Computed values

When monoclinic HfTa$_{2}$VC$_{2}$ in Pm, no. 6 is calculated with DFT-PBEsol, the minimum optical phonon frequency ω$_{min}$ at the Γ point (imaginary modes negative) is 119.5 cm^-1. When tetragonal BaPt$_{2}$Zn$_{2}$ in I4/mmm, no. 139 (sheared by +1.12% between the [100] and [001] axes) is calculated with PET-OMAD-S (machine-learned potential), the minimum optical phonon frequency ω$_{min}$ at the Γ point (imaginary modes negative) is 65.44 cm^-1. When tetragonal BaZnGa$_{3}$ in I4mm, no. 107 is calculated with PET-OMat-S (machine-learned potential), the minimum optical phonon frequency ω$_{min}$ at the Γ point (imaginary modes negative) is 59.50 cm^-1. When orthorhombic SnSiO$_{4}$ in Cmmm, no. 65 is calculated with DFT (r2SCAN), the minimum optical phonon frequency ω$_{min}$ at the Γ point (imaginary modes negative) is 149.3 cm^-1, the average lattice thermal conductivity at room temperature is 31.20 W m-1 K-1 and the average lattice thermal conductivity of the isotopically pure crystal at room temperature is 32.48 W m-1 K-1. We ran hybrid DFT (HSE06) on orthorhombic Y$_{3}$GaO$_{6}$ in Cmc2$_{1}$, no. 36 (at 12 GPa) and found that its minimum optical phonon frequency ω$_{min}$ at the Γ point (imaginary modes negative) is 97.25 cm^-1. When BaVN3 in Cmcm (at 4 GPa) is calculated with hybrid DFT (HSE06), the minimum optical phonon frequency ω$_{min}$ at the Γ point (imaginary modes negative) is -409.7 cm^-1. We ran DFT (r2SCAN) on Al3BN2P2 in P-4m2 (at 4 GPa) and found that its minimum optical phonon frequency ω$_{min}$ at the Γ point (imaginary modes negative) is 180.4 cm^-1, its average lattice thermal conductivity at room temperature is 114.2 W m-1 K-1, its κ$_{L}$ (⊥ c, 300 K) is 131.0 W m-1 K-1, its lattice thermal conductivity parallel to c (300 K) is 80.52 W m-1 K-1 and its average lattice thermal conductivity of the isotopically pure crystal at room temperature is 115.4 W m-1 K-1. When rhombohedral ZnHfO$_{3}$ in R$\bar{3}$, no. 148 is calculated with PET-MAD-S 1.6 (machine-learned potential), the minimum optical phonon frequency ω$_{min}$ at the Γ point (imaginary modes negative) is 114.1 cm^-1, the average lattice thermal conductivity at room temperature is 4.663 W m-1 K-1, the κ$_{L}$ (⊥ c, 300 K) is 4.805 W m-1 K-1, the lattice thermal conductivity parallel to c (300 K) is 4.380 W m-1 K-1 and the average lattice thermal conductivity of the isotopically pure crystal at room temperature is 4.683 W m-1 K-1. When tetragonal V$_{4}$MoC$_{4}$ in I4/m, no. 87 is calculated with DFT-PBEsol, the minimum optical phonon frequency ω$_{min}$ at the Γ point (imaginary modes negative) is 146.6 cm^-1. We ran DFT-PBEsol on tetragonal Cd$_{3}$SnTe$_{4}$ in I$\bar{4}$2m, no. 121 and found that its minimum optical phonon frequency ω$_{min}$ at the Γ point (imaginary modes negative) is 24.16 cm^-1, its direction-averaged optical dielectric constant is 9.761 and its polarization-averaged long-wavelength refractive index is 3.124. When trigonal Na$_{2}$KAt$_{3}$ in P$\bar{3}$m1, no. 164 is calculated with PET-MAD-S 1.6 (machine-learned potential), the minimum optical phonon frequency ω$_{min}$ at the Γ point (imaginary modes negative) is 29.83 cm^-1. We ran DFT (r2SCAN) on tetragonal Ti$_{3}$FeRh$_{2}$ in P4/mmm, no. 123 (remark: doubtful: the cells may be in different spin or electronic states, so their differences needn't come from the stated change) and found that its minimum optical phonon frequency ω$_{min}$ at the Γ point (imaginary modes negative) is 59.72 cm^-1.